Computed values

We ran DFT-HSE06 on NiSc2Mg [P4/mmm] and found that its formation energy is -0.30 eV/atom.